At the HSE06 hybrid DFT level, an O atom (bonded to 2 Si at 1.59 to 1.66 Å with an angle of 167°; 2.6 Å from the defect's centre; 0.3 Å into the amorphous Si2N2O from the interface) at an O vacancy (charge 0; 0.1 Å into the Si from the interface) in a stack of Si2N2O on (001)-oriented Si (remark: one small model of the interface) shows a ground-state IAO charge of O of -0.88 e.
At the HSE06 hybrid DFT level, an O atom (bonded to 2 Al at 1.73 to 1.76 Å with an angle of 115°; 3.3 Å from the defect's centre; 4.7 Å into the amorphous Al2O3 from the other interface) at an O vacancy (charge 0; 5.2 Å into the amorphous Al2O3 from the interface) in a stack of amorphous ZrO2/amorphous Al2O3 heterostructure (remark: one small model of the interface) shows a ground-state IAO charge of O of -0.92 e.
At the HSE06 hybrid DFT level, an O atom (bonded to 1 Si at 1.56 Å and 1 Hf at 2.01 Å with an angle of 126°; 5.9 Å from the defect's centre; 0.1 Å into the amorphous HfO2 from the SiO2/HfO2 interface nearest the channel's upper face) at an O vacancy (charge 0; 0.9 Å into the amorphous SiO2 from the SiO2/HfO2 interface nearest the channel's upper face) in a stack of (001) silicon with HfO2 over an interlayer of SiO2 (remark: one small model of the interface; includes a wider rearrangement of the stack; its carriers may lie in a trap of the stack's own; atoms move off their sites; a lower structure may be missing) shows a ground-state IAO charge of O of -0.86 e.
At the HSE06 hybrid DFT level, an O atom (bonded to 2 Si at 1.63 Å with an angle of 135°; 4.0 Å from the defect's centre; 4.5 Å into the amorphous SiO2 from the other interface) at interstitial H (charge +1; 6.7 Å into the amorphous SiO2 from the interface) in a stack of monoclinic HfO2(001) on amorphous SiO2 (remark: one small model of the interface) shows a ground-state IAO charge of O of -0.91 e.
At the HSE06 hybrid DFT level, an O atom (bonded to 3 Al at 1.75 to 1.96 Å; 2.3 Å from the defect's centre; 5.4 Å into the amorphous Al2O3 from the other interface) at an O vacancy (charge +2; 5.2 Å into the amorphous Al2O3 from the interface) in a stack of amorphous Al2O3/amorphous InGa3Zn2O8 heterostructure (remark: one small model of the interface) shows a ground-state IAO charge of O of -0.88 e.
At the HSE06 hybrid DFT level, an O atom (bonded to 3 Si at 1.78 to 1.90 Å; 2.3 Å from the defect's centre; 1.8 Å into the amorphous SiO2 from the Si0.75Ge0.25/SiO2 interface at the channel's upper face) at a Si dangling bond (backed by one Ge, one O and one Si) with added O (charge +1; 0.2 Å into the Si0.75Ge0.25 from the Si0.75Ge0.25/SiO2 interface at the channel's upper face) in a stack of HfO2/SiO2 on Si0.75Ge0.25(001) strained to Si (remark: one small model of the interface; the alloy is an ordered stand-in; the defect has rebonded away from its first site) shows a ground-state IAO charge of O of -0.83 e.
According to HSE06 hybrid DFT, an O atom (bonded to 1 C at 1.45 Å and 1 Al at 1.76 Å with an angle of 138°; 2.4 Å from the defect's centre; 0.6 Å into the amorphous Al2O3 from the interface at the C face (000-1) of 4H-SiC) at an O vacancy (charge 0; 1.8 Å into the amorphous Al2O3 from the interface at the C face (000-1) of 4H-SiC) in a stack of Al2O3 on 4H-SiC(0001) (remark: one small model of the interface) has a ground-state IAO charge of O of -0.65 e.
According to HSE06 hybrid DFT, an O atom (bonded to 1 Al at 1.81 Å and 2 Ga at 1.88 to 1.94 Å; 4.5 Å from the defect's centre; 0.1 Å into the amorphous Al2O3 from the interface) at an O vacancy (charge +2; 0.2 Å into the amorphous InGaZnO4 from the interface) in a stack of amorphous Al2O3 on amorphous InGaZnO4 (remark: one small model of the interface; includes a wider rearrangement of the stack) has a ground-state IAO charge of O of -0.84 e.
According to HSE06 hybrid DFT, an O atom (bonded to 3 Si at 1.80 to 1.86 Å; 4.7 Å from the defect's centre; 4.7 Å into the amorphous SiO2 from the other interface) at an O vacancy (charge +2; 4.6 Å into the amorphous SiO2 from the interface) in a stack of orthorhombic-phase (100) Hf0.5Zr0.5O2 on top of a-SiO2 (remark: one small model of the interface; the alloy is an ordered stand-in; atoms move off their sites) has a ground-state IAO charge of O of -0.84 e.